Simulation summary

1. tetragonal O3SrTi (No. 140), complex of Sr-site Na and Ti-site Sc, charge -1, spin 1/2, about C1 symmetry, nucleus: Na with 9 O at 2.52 to 2.89 Å, part of the defect, 2.74 Å from the atom with the most spin: DD-PBE0 on HSE06 geometries (remark: this charge is never the stable one; some of the distortion may be the host's own) CQ(²³Na) 0.78 MHz, spin-up minus spin-down electron count in the atom's Voronoi cell -0.002 electrons
2. NbO(OH)2–ONbO(OH)2 + H3O⁺(aq) (Nb–O acid hydrolysis, Nb2O5 cluster model), 1 M etchant, +3 explicit H2O, hydrolytic cleavage: ωB97M-V/SMD//B3LYP-D4 (remark: this method missed its lab check; includes the metal's uptake of water; the metal may hold too few waters; forms with a further bridge, which can be much lower, were left out) Gibbs energy change ΔG for forming the prereaction complex from the separated reactants at 25 °C -29.5 kJ mol⁻¹, transition-state Gibbs energy with respect to the separated reactants (Nb–O scission, 25 °C) 0.4 kJ mol⁻¹, ΔGPC relative to isolated reactants (T = 25 °C) -5.3 kJ mol⁻¹
3. Si (No. 227), positive (interstitial-type) Frank partial with an Ge interstitial, Burgers vector 1/3⟨111⟩, line along ⟨110⟩, fault plane (111), core structure: 5/7 ring, with every atom fourfold, one defect per 15.4 Å of line: dielectric-dependent r2SCAN hybrid on r2SCAN geometries (remark: the same calculation in r2SCAN missed its lab check; the core shifts or is rebuilt, so it depends on the defects' spacing) Eb to the dislocation (Eb > 0 attractive), EF at midgap, q_core = 0, q_bulk = +2 3.10 eV
4. amorphous HfO2 on monolayer WSe2, Se atom (bonded to 3 W at 2.49 to 2.50 Å; 3.5 Å from the defect's centre; 1.4 Å into the monolayer WSe2 from the other interface) at a Se vacancy (charge 0; 1.6 Å into the monolayer WSe2 from the interface) in a stack: r2SCAN ΔSCF on HSE06+D3(BJ) geometries (remark: atoms' shifts narrowly missed their lab check; one small model of the interface) Se 3d binding energy shift with respect to the same atom without the defect -0.09 eV
5. free-standing GeO2 in the rutile structure (P42/mnm, (110) slab, thickness = 6 cation layers), 2×1 surface cell, unpassivated, 2 N substituting O plus 1 O vacancy per 36 Å² cell, dopants in the outermost cation layer: LDA on r2SCAN+rVV10 geometries (remark: the same calculation in r2SCAN+rVV10 missed its lab check) energy of segregation from the center of the slab (negative if exothermic) -0.895 eV per N
6. surface reaction (CH3)2NNH2_ads → N(CH3)2_ads + NH2_ads on Rh(111) with a F precoverage of 9.9 × 10¹⁴ atoms/cm², supercell area of 1.01 nm²: harmonic transition-state theory on RPBE//rev-vdW-DF2 (remark: the barrier may be too high, as the path starts above the reactants' lowest state; any barrier to entering the layer is left out; may be too fast, as any rise to the separated fragments isn't counted) log10 of the reactive sticking coefficient at 300 °C, neglecting site blocking by the layer -4.7
7. H transfer from H2O* to Me-amd* to form HMe-amd* and OH* on Co(0001), HMe-amd: N,N'-dimethylacetamidine, Me-amd: N,N'-dimethylacetamidinate: harmonic transition-state theory on rev-vdW-DF2 (remark: this method missed its lab check on barriers) 200 °C forward rate constant per site at unit coverages, log10(k/s⁻¹) 9.4, 300 °C forward rate constant per site at unit coverages, log10(k/s⁻¹) 9.6, 400 °C forward rate constant per site at unit coverages, log10(k/s⁻¹) 9.8, log10(k_rev/s⁻¹) at 300 °C, per site at unit coverages 9.8
8. α-Al2O3 (No. 167), complex of Al-site Y and an O interstitial, q = +1, point group C1: PBEsol at r2SCAN's lattice O-O bond distance at the defect site 1.368 Å